We ran r2SCAN+rVV10 on a free-standing (101) slab of polar orthorhombic (Pca21) ZrO₂ with 8 cation layers (P ∥ c, 5 H₂O(ads) per face, 37 Å² cell) (remark: the same calculation in HSE06 missed its lab check; it may have no barrier to the lower form; some molecules are loosely bound and turn easily; sensitive to the arrangement of H; only metastable; the k-mesh can miss a band edge) and found that its ionisation energy (from the bulk band edge, polarization's positive face) is 4.61 eV and its ionisation energy (from the bulk band edge, polarization's negative face) is 8.19 eV.

We ran r2SCAN+rVV10 on an unsupported (011) nanosheet comprising 5 cationic layers of antipolar Pbca-HfO₂ (indices based on a 10.0 × 5.2 × 5.0 Å unit cell, bare surfaces) (remark: not checked against measurements; it may have no barrier to the lower form; only metastable; the k-mesh can miss a band edge) and found that its ionisation energy (mean of both faces) is 6.54 eV, its electron affinity (mean of both faces) is 2.13 eV and its calculated band gap (counting any surface states) is 4.41 eV.

We ran one-shot HSE06 on r2SCAN+rVV10 orbitals and geometries on a free-standing (111) film of 3 cation layers cut from polar orthorhombic (Pca21) Hf0.5Zr0.5O2 (polar axis c, Hf and Zr in alternate planes, with 4 H2O taken up on each face and 1 × (H⁺ taken off on the positive face and H⁺ added on the negative face) per 45 Å² cell) (remark: this method missed its lab check; some molecules are loosely bound and turn easily; sensitive to the arrangement of H; the k-mesh can miss a band edge) and found that its ionisation energy (from the bulk band edge, polarization's positive face) is 6.98 eV and its ionisation energy (from the bulk band edge, polarization's negative face) is 6.13 eV.